cubic Co3Sb4O6F6 in I-43m | r2SCAN | largest site-resolved magnetic moment: 2.57 μ_B | magnetic polarization J: 0.00 T | FM stabilisation energy against the most favourable competing order: -62 meV per magnetic atom
tetragonal HgPdF4 in I4/mcm | DD-r2SCANH with spin-orbit coupling | difference between the lowest direct and fundamental band gaps (E_dir − E_g) in DD-r2SCANH: 0.02 eV